Relaxed structures from a DFT study of interstitial Be at the Sb core of the 90° Shockley partial in GaSb (F-43m)

They can include metastable forms and reference structures, such as a clean host or a free molecule. Learned potentials proposed many of the starting structures, and made any amorphous part.

The host after the guest has left (288 Ga and 288 Sb atoms), relaxed in r2SCAN:
576
Lattice="21.2393 -21.3152 0.0118 23.7565 21.3152 -0.032 0 0 17.3492" pbc="T T T"
Sb 22.102 -18.205 0.019
Ga 24.58 -17.306 0.017
Sb 16.955 -14.651 0.01
Sb 24.472 -14.647 0.01
Ga 19.462 -13.758 0.013
Ga 26.94 -13.711 0.004
Sb 11.88 -11.106 0.015
Sb 19.435 -11.092 0.009
Sb 26.912 -11.069 0
Ga 21.944 -10.207 0.007
Sb 29.431 -7.553 -0.005
Sb 21.988 -7.544 0.009
Ga 24.497 -6.651 0.006
Ga 31.925 -6.69 0.013
Ga 9.311 -6.622 0.012
Ga 16.982 -6.65 0.002
Sb 9.22 -3.952 0.016
Sb 17.109 -3.986 -0.002
Sb 24.631 -3.989 0.009
Sb 31.979 -4.043 0.01
Ga 4.159 -3.098 0.016
Ga 19.661 -3.111 0.007
Ga 27.149 -3.09 0.004
Sb 20.017 -0.462 0.008
Ga 22.537 0.45 0.001
Ga 1.248 0.455 0.046
Sb 38.326 3.036 0.001
Sb 22.849 3.101 -0.003
Sb 15.512 3.233 -0.001
Ga 33.081 3.909 0.026
Ga 25.372 4.008 -0.007
Ga 40.817 3.998 -0.007
Ga 17.989 4.054 -0.001
Sb 33.093 6.606 -0.005
Sb 18.064 6.686 -0.004
Sb 25.497 6.668 -0.007
Ga 35.627 7.509 -0.011
Ga 20.549 7.561 -0.009
Ga 28.018 7.553 -0.01
Sb 13.117 10.2 -0.015
Sb 20.579 10.207 -0.012
Sb 28.063 10.219 -0.011
Ga 15.618 11.027 -0.002
Ga 23.065 11.108 -0.013
Ga 30.58 11.107 -0.009
Sb 15.601 13.655 0.015
Sb 23.032 13.764 -0.018
Sb 30.558 13.778 -0.016
Ga 25.523 14.66 -0.016
Sb 25.42 17.319 -0.021
Ga 34.489 -3.27 0.129
Sb 3.786 -0.44 0.103
Ga 8.596 0.437 0.078
Ga 14.941 0.672 0.338
Sb 35.006 -0.682 0.527
Ga 12.653 0.663 1.34
Sb 13.231 -3.862 2.005
Sb 37.594 -0.671 1.964
Sb 11.866 3.154 2.026
Sb 30.621 -11.084 2.148
Ga 13.174 -6.555 2.095
Ga 38.012 -3.282 2.131
Ga 15.857 -3.049 2.144
Ga 26.322 0.456 2.125
Sb 26.626 3.111 2.148
Ga 29.188 3.978 2.145
Ga 7.024 4.064 2.123
Ga 14.281 4.144 2.131
Sb 29.284 6.654 2.149
Ga 9.409 7.6 2.103
Sb 19.301 13.719 2.145
Ga 21.772 14.633 2.15
Sb 21.663 17.286 2.14
Ga 24.13 18.194 2.143
Sb 18.353 -18.21 2.19
Ga 20.844 -17.303 2.189
Sb 20.729 -14.647 2.181
Sb 28.178 -14.611 2.154
Ga 15.638 -13.809 2.18
Ga 23.223 -13.756 2.176
Sb 15.644 -11.116 2.171
Sb 23.193 -11.097 2.173
Ga 33.117 -10.258 2.165
Ga 10.622 -10.171 2.187
Ga 18.164 -10.215 2.18
Ga 25.684 -10.193 2.174
Sb 33.11 -7.629 2.177
Sb 10.637 -7.469 2.176
Sb 18.212 -7.538 2.187
Sb 25.726 -7.539 2.173
Ga 35.611 -6.857 2.216
Ga 20.741 -6.66 2.179
Ga 28.224 -6.651 2.167
Sb 5.463 -3.964 2.192
Sb 20.878 -3.994 2.188
Sb 28.342 -3.995 2.174
Ga 23.411 -3.094 2.176
Ga 30.847 -3.123 2.197
Ga 7.972 -3.021 2.228
Sb 31.206 -0.476 2.201
Sb 16.404 -0.43 2.242
Sb 23.755 -0.444 2.166
Ga 18.896 0.444 2.202
Ga 42.512 0.454 2.154
Sb 4.587 3.107 2.173
Sb 19.144 3.101 2.168
Ga 36.913 3.829 2.17
Ga 21.64 3.998 2.167
Sb 36.876 6.548 2.155
Sb 21.762 6.656 2.162
Sb 14.345 6.757 2.166
Ga 31.824 7.531 2.163
Ga 16.846 7.552 2.167
Ga 24.261 7.56 2.161
Sb 16.856 10.183 2.171
Sb 24.307 10.221 2.158
Sb 31.859 10.22 2.155
Ga 19.337 11.075 2.155
Ga 26.812 11.117 2.157
Sb 26.792 13.782 2.155
Ga 29.301 14.683 2.16
Sb 23.782 20.854 2.16
Sb 35.596 -4.251 2.288
Ga 5.089 0.463 2.254
Sb 34.267 3.033 2.253
Sb 7.677 -0.356 2.414
Ga 33.698 0.427 2.526
Sb 12.666 -0.378 3.87
Ga 12.076 -2.978 4.225
Ga 10.667 4.108 4.226
Sb 16.933 -14.688 4.345
Sb 24.472 -14.644 4.344
Ga 19.444 -13.782 4.348
Ga 26.953 -13.746 4.338
Sb 19.43 -11.114 4.343
Sb 26.916 -11.093 4.337
Ga 14.383 -10.173 4.329
Ga 21.939 -10.221 4.341
Ga 29.401 -10.203 4.322
Sb 21.99 -7.557 4.341
Sb 29.423 -7.559 4.335
Sb 14.409 -7.475 4.302
Ga 24.495 -6.65 4.339
Ga 31.917 -6.711 4.346
Sb 39.237 -4.102 4.32
Sb 24.634 -3.992 4.34
Ga 4.124 -3.114 4.348
Ga 19.621 -3.091 4.349
Ga 27.146 -3.09 4.342
Sb 41.259 -0.48 4.276
Sb 27.458 -0.439 4.333
Ga 38.651 0.329 4.304
Ga 1.245 0.457 4.336
Ga 29.98 0.469 4.339
Sb 38.259 2.995 4.333
Sb 15.433 3.103 4.276
Sb 22.862 3.102 4.33
Sb 30.402 3.108 4.344
Sb 8.195 3.229 4.325
Ga 17.921 3.98 4.331
Ga 25.388 4.005 4.322
Ga 40.771 3.957 4.322
Sb 18.036 6.635 4.336
Sb 10.647 6.739 4.254
Sb 25.512 6.671 4.323
Ga 20.526 7.529 4.329
Ga 35.611 7.488 4.329
Ga 13.123 7.602 4.333
Ga 28.035 7.564 4.319
Sb 13.116 10.225 4.333
Sb 20.563 10.182 4.325
Sb 28.087 10.239 4.32
Ga 15.625 11.023 4.349
Ga 23.051 11.09 4.327
Ga 30.61 11.147 4.325
Sb 23.016 13.748 4.321
Sb 30.622 13.836 4.321
Ga 18.067 14.578 4.319
Ga 25.507 14.642 4.32
Sb 25.393 17.301 4.315
Ga 20.423 18.19 4.306
Sb 22.113 -18.203 4.352
Ga 24.59 -17.298 4.352
Sb 11.876 -11.121 4.35
Ga 16.953 -6.617 4.352
Ga 9.391 -6.505 4.353
Sb 31.988 -4.072 4.365
Sb 17.048 -3.941 4.362
Sb 9.416 -3.791 4.357
Ga 34.46 -3.211 4.448
Sb 3.758 -0.454 4.353
Sb 19.982 -0.442 4.42
Ga 15.15 0.429 4.392
Ga 22.53 0.45 4.356
Ga 32.989 3.968 4.399
Sb 33.059 6.642 4.356
Sb 15.611 13.643 4.371
Sb 34.969 -0.635 4.601
Ga 8.79 0.663 4.682
Ga 11.071 0.651 5.693
Ga 42.503 0.433 6.445
Sb 11.819 3.143 6.374
Ga 9.418 7.582 6.441
Sb 18.338 -18.226 6.515
Ga 20.832 -17.317 6.518
Sb 20.722 -14.656 6.517
Sb 28.176 -14.605 6.521
Ga 15.623 -13.822 6.506
Ga 23.218 -13.764 6.514
Sb 15.637 -11.128 6.491
Sb 23.187 -11.102 6.511
Sb 30.625 -11.095 6.484
Ga 10.619 -10.179 6.517
Ga 18.159 -10.231 6.506
Ga 25.68 -10.197 6.501
Ga 33.112 -10.241 6.509
Sb 18.214 -7.558 6.502
Sb 33.112 -7.617 6.516
Sb 10.634 -7.479 6.518
Sb 25.718 -7.542 6.508
Ga 35.608 -6.822 6.548
Ga 20.739 -6.673 6.505
Ga 28.216 -6.651 6.504
Ga 13.168 -6.561 6.49
Sb 5.436 -3.997 6.507
Sb 20.875 -4.01 6.501
Sb 28.329 -3.997 6.515
Sb 13.219 -3.866 6.478
Ga 38.032 -3.226 6.496
Ga 23.403 -3.106 6.503
Ga 30.83 -3.116 6.523
Ga 7.934 -3.048 6.505
Sb 37.559 -0.638 6.501
Sb 23.737 -0.455 6.509
Sb 31.152 -0.472 6.517
Ga 26.244 0.474 6.491
Sb 4.583 3.12 6.51
Sb 19.121 3.087 6.504
Sb 26.6 3.121 6.503
Ga 36.873 3.803 6.51
Ga 14.304 4.008 6.462
Ga 21.632 3.982 6.496
Ga 29.147 4.014 6.507
Ga 7.034 4.073 6.519
Sb 36.864 6.528 6.494
Sb 21.757 6.644 6.497
Sb 14.327 6.658 6.482
Sb 29.267 6.678 6.502
Ga 16.818 7.522 6.504
Ga 24.261 7.543 6.494
Ga 31.805 7.551 6.524
Sb 16.845 10.162 6.52
Sb 24.304 10.206 6.492
Sb 31.851 10.232 6.505
Ga 19.33 11.059 6.495
Ga 26.809 11.098 6.491
Sb 19.3 13.704 6.489
Sb 26.781 13.762 6.486
Ga 21.769 14.636 6.489
Ga 29.287 14.656 6.485
Sb 21.666 17.292 6.481
Ga 24.136 18.203 6.485
Sb 23.815 20.866 6.481
Sb 35.611 -4.215 6.586
Ga 15.811 -3.013 6.553
Sb 7.34 -0.43 6.61
Ga 18.672 0.445 6.582
Ga 4.861 0.458 6.555
Sb 34.233 2.984 6.556
Sb 16.069 -0.351 6.736
Ga 33.704 0.332 6.688
Sb 11.067 -0.411 8.203
Sb 14.439 -7.53 8.636
Ga 11.723 -3.007 8.551
Sb 41.356 -0.489 8.63
Ga 38.837 0.361 8.601
Ga 29.908 0.464 8.627
Ga 40.781 3.98 8.647
Ga 10.682 4.091 8.559
Sb 10.639 6.72 8.608
Ga 13.127 7.563 8.645
Sb 13.12 10.192 8.649
Sb 22.105 -18.209 8.688
Ga 24.582 -17.308 8.687
Sb 16.936 -14.669 8.677
Sb 24.472 -14.649 8.682
Ga 19.446 -13.769 8.682
Ga 26.94 -13.714 8.676
Sb 11.87 -11.123 8.687
Sb 19.424 -11.103 8.681
Sb 26.91 -11.071 8.673
Ga 14.389 -10.214 8.662
Ga 21.934 -10.215 8.677
Ga 29.403 -10.202 8.652
Sb 21.975 -7.553 8.68
Sb 29.425 -7.558 8.667
Ga 16.975 -6.657 8.673
Ga 24.482 -6.658 8.676
Ga 31.917 -6.703 8.68
Ga 9.31 -6.623 8.687
Sb 31.984 -4.062 8.691
Sb 39.224 -4.119 8.669
Sb 9.22 -3.953 8.691
Sb 17.103 -3.992 8.669
Sb 24.605 -3.999 8.68
Ga 4.158 -3.1 8.69
Ga 19.653 -3.117 8.676
Ga 27.112 -3.093 8.672
Sb 20.005 -0.467 8.676
Sb 27.396 -0.44 8.672
Ga 1.249 0.45 8.712
Ga 22.519 0.451 8.663
Sb 38.288 2.998 8.657
Sb 8.259 3.115 8.658
Sb 22.846 3.1 8.672
Sb 30.382 3.096 8.677
Sb 15.515 3.233 8.673
Ga 32.984 3.921 8.715
Ga 25.369 4.007 8.675
Ga 17.995 4.05 8.673
Sb 33.056 6.61 8.693
Sb 18.067 6.684 8.674
Sb 25.497 6.667 8.671
Ga 35.599 7.486 8.659
Ga 20.553 7.56 8.667
Ga 28.018 7.553 8.677
Sb 20.579 10.207 8.667
Sb 28.061 10.219 8.669
Ga 15.612 11.042 8.688
Ga 23.067 11.104 8.662
Ga 30.58 11.102 8.679
Sb 15.587 13.673 8.718
Sb 23.031 13.76 8.657
Sb 30.558 13.774 8.664
Ga 18.06 14.565 8.66
Ga 25.523 14.656 8.658
Sb 25.419 17.315 8.652
Ga 20.413 18.17 8.651
Ga 34.473 -3.235 8.757
Sb 3.787 -0.442 8.775
Ga 8.598 0.436 8.753
Sb 34.893 -0.638 8.914
Ga 14.948 0.671 9.011
Ga 12.657 0.663 10.014
Sb 13.231 -3.865 10.678
Sb 37.543 -0.59 10.67
Sb 11.868 3.154 10.7
Sb 18.352 -18.208 10.839
Ga 20.842 -17.304 10.85
Sb 20.727 -14.648 10.847
Sb 28.179 -14.612 10.826
Ga 15.63 -13.817 10.848
Ga 23.221 -13.76 10.845
Sb 15.638 -11.123 10.841
Sb 23.187 -11.102 10.843
Sb 30.625 -11.086 10.816
Ga 33.129 -10.27 10.829
Ga 25.677 -10.202 10.845
Sb 33.123 -7.644 10.83
Sb 10.636 -7.473 10.849
Sb 25.71 -7.549 10.843
Ga 28.206 -6.667 10.834
Ga 13.173 -6.559 10.767
Sb 28.305 -4.013 10.835
Ga 38.027 -3.175 10.822
Ga 15.858 -3.051 10.818
Ga 23.387 -3.1 10.85
Ga 30.799 -3.139 10.845
Sb 31.057 -0.484 10.786
Ga 26.195 0.471 10.839
Ga 42.518 0.457 10.8
Sb 4.586 3.107 10.845
Sb 19.145 3.095 10.845
Sb 26.601 3.114 10.848
Ga 36.899 3.816 10.823
Ga 21.641 3.994 10.846
Ga 7.024 4.063 10.796
Ga 14.283 4.145 10.806
Sb 36.865 6.537 10.821
Sb 21.763 6.652 10.838
Sb 29.274 6.661 10.849
Sb 14.345 6.758 10.84
Ga 9.411 7.599 10.774
Ga 16.846 7.553 10.843
Ga 24.262 7.558 10.84
Sb 24.307 10.219 10.835
Sb 31.859 10.208 10.849
Ga 19.337 11.076 10.838
Ga 26.811 11.118 10.836
Sb 19.3 13.72 10.836
Sb 26.793 13.783 10.831
Ga 21.772 14.632 10.826
Ga 29.301 14.685 10.836
Sb 21.667 17.285 10.818
Ga 24.133 18.192 10.818
Sb 23.786 20.852 10.827
Ga 10.619 -10.176 10.859
Ga 18.159 -10.22 10.852
Sb 18.205 -7.544 10.859
Ga 35.596 -6.765 10.907
Ga 20.732 -6.666 10.852
Sb 5.463 -3.963 10.867
Sb 20.861 -4.001 10.862
Ga 7.973 -3.021 10.902
Sb 16.407 -0.432 10.918
Sb 23.672 -0.444 10.863
Ga 18.901 0.439 10.88
Ga 5.088 0.463 10.926
Sb 34.257 2.962 10.889
Ga 29.165 3.991 10.861
Ga 31.822 7.514 10.875
Sb 16.856 10.185 10.851
Sb 35.583 -4.135 10.959
Ga 33.593 0.336 11.019
Sb 7.677 -0.355 11.089
Sb 12.668 -0.378 12.546
Ga 38.757 0.432 12.833
Ga 12.078 -2.978 12.899
Sb 41.31 -0.466 12.945
Ga 29.894 0.43 12.946
Ga 10.667 4.11 12.9
Sb 10.647 6.741 12.929
Sb 22.105 -18.202 13.021
Ga 24.584 -17.304 13.023
Sb 16.955 -14.659 13.013
Sb 24.464 -14.652 13.016
Ga 19.462 -13.766 13.016
Ga 26.945 -13.763 13.01
Sb 11.876 -11.12 13.022
Sb 19.436 -11.103 13.015
Sb 26.899 -11.115 13.009
Ga 14.385 -10.172 13
Ga 21.943 -10.217 13.013
Ga 29.383 -10.244 12.992
Sb 21.986 -7.556 13.014
Sb 29.383 -7.612 13.001
Sb 14.409 -7.474 12.975
Ga 31.884 -6.832 12.996
Ga 24.488 -6.656 13.011
Ga 16.953 -6.617 13.026
Ga 9.393 -6.505 13.027
Sb 31.892 -4.218 12.989
Sb 39.223 -4.063 13.002
Sb 24.613 -3.999 13.011
Sb 17.046 -3.942 13.039
Sb 9.417 -3.791 13.031
Ga 4.126 -3.11 13.022
Ga 19.619 -3.094 13.03
Ga 27.119 -3.103 13.003
Sb 3.758 -0.45 13.026
Sb 27.39 -0.449 13
Ga 1.245 0.461 13.005
Sb 15.431 3.103 12.953
Sb 22.854 3.102 13.017
Sb 30.425 3.058 13.025
Sb 38.31 3.07 12.981
Sb 8.194 3.231 12.999
Ga 17.92 3.975 13.006
Ga 25.376 4.012 13.015
Ga 40.818 3.994 12.976
Sb 18.036 6.628 13.008
Sb 25.507 6.676 13.009
Ga 20.525 7.524 13.005
Ga 35.618 7.489 12.997
Ga 13.124 7.604 13.008
Ga 28.029 7.574 13.009
Sb 13.117 10.228 13.009
Sb 20.566 10.177 13.001
Sb 28.086 10.246 13.003
Ga 15.62 11.044 13.019
Ga 23.051 11.091 13.002
Ga 30.61 11.152 13.005
Sb 15.603 13.672 13.036
Sb 23.02 13.749 12.995
Sb 30.623 13.84 12.998
Ga 18.06 14.607 13.001
Ga 25.509 14.645 12.995
Sb 25.398 17.304 12.989
Ga 20.424 18.195 12.981
Ga 34.316 -3.285 13.138
Sb 19.967 -0.444 13.114
Ga 15.152 0.429 13.069
Ga 22.507 0.451 13.068
Ga 33.061 3.859 13.082
Sb 33.084 6.569 13.051
Ga 8.787 0.665 13.357
Sb 33.839 -0.686 13.573
Ga 11.069 0.652 14.365
Sb 31.229 -0.65 14.948
Sb 11.817 3.144 15.048
Ga 30.773 -3.247 15.146
Sb 37.735 -0.489 15.067
Ga 42.527 0.457 15.122
Ga 14.301 4.011 15.138
Ga 9.419 7.583 15.117
Sb 18.344 -18.208 15.189
Ga 20.839 -17.31 15.194
Sb 20.724 -14.651 15.191
Sb 28.175 -14.605 15.196
Ga 15.688 -13.756 15.182
Ga 23.22 -13.766 15.189
Sb 15.666 -11.081 15.167
Sb 23.183 -11.107 15.186
Sb 30.627 -11.094 15.16
Ga 10.622 -10.178 15.191
Ga 18.185 -10.203 15.182
Ga 25.673 -10.212 15.176
Ga 33.117 -10.239 15.19
Sb 25.702 -7.56 15.181
Sb 33.113 -7.612 15.194
Sb 10.636 -7.478 15.193
Sb 18.228 -7.537 15.178
Ga 35.609 -6.796 15.216
Ga 20.752 -6.661 15.183
Ga 28.198 -6.694 15.174
Ga 13.169 -6.561 15.165
Sb 5.436 -3.99 15.181
Sb 20.885 -4.001 15.182
Sb 28.277 -4.049 15.177
Sb 13.219 -3.866 15.153
Ga 37.976 -3.158 15.151
Ga 23.414 -3.101 15.186
Ga 7.935 -3.046 15.179
Ga 15.811 -3.013 15.231
Sb 23.762 -0.452 15.204
Ga 4.858 0.46 15.231
Ga 26.279 0.471 15.197
Sb 4.578 3.122 15.185
Sb 19.115 3.086 15.183
Sb 26.616 3.119 15.181
Ga 21.624 3.982 15.177
Ga 29.172 3.998 15.168
Ga 37.031 3.966 15.184
Ga 7.03 4.074 15.195
Sb 21.754 6.644 15.175
Sb 36.938 6.64 15.167
Sb 14.324 6.662 15.159
Sb 29.278 6.667 15.175
Ga 16.817 7.52 15.172
Ga 24.254 7.549 15.172
Ga 31.82 7.535 15.188
Sb 16.847 10.159 15.179
Sb 24.302 10.211 15.169
Sb 31.858 10.221 15.174
Ga 19.329 11.059 15.165
Ga 26.806 11.106 15.168
Sb 19.306 13.706 15.154
Sb 26.781 13.769 15.162
Ga 21.773 14.64 15.161
Ga 29.286 14.664 15.158
Sb 21.672 17.298 15.153
Ga 24.141 18.206 15.159
Sb 23.828 20.871 15.157
Sb 35.578 -4.17 15.257
Sb 7.338 -0.428 15.285
Ga 18.664 0.444 15.271
Sb 34.511 3.036 15.258
Sb 16.063 -0.351 15.417
Ga 35.273 0.453 15.472
Sb 11.065 -0.41 16.877
Ga 11.723 -3.006 17.226
Ga 10.681 4.092 17.234
Ga 14.4 -10.201 17.341
Ga 29.406 -10.198 17.33
Sb 14.445 -7.519 17.313
Sb 39.223 -4.1 17.296
Sb 27.592 -0.451 17.295
Sb 41.387 -0.471 17.31
Ga 30.206 0.445 17.279
Ga 38.882 0.397 17.264
Sb 8.258 3.117 17.333
Sb 30.477 3.098 17.311
Sb 10.637 6.722 17.286
Ga 13.124 7.569 17.324
Ga 18.065 14.575 17.314
Ga 20.417 18.181 17.319
